Crystal & Case & Method & Remark & Shortest bond from the adsorbed In to the surface's As [Å] & Hirshfeld charge of the adsorbed In atom [e] & Hirshfeld charge of the adsorbed Cl atom [e] \\
\hline
adsorbate-free AlAs(001)-c(4×4)β & reaction InCl(g) → InCl* (adsorption of a growth species), 1.28 nm² cell & r²SCAN+rVV10 & a bond of the slab itself opens & 2.75 & 0.28 & -0.28 \\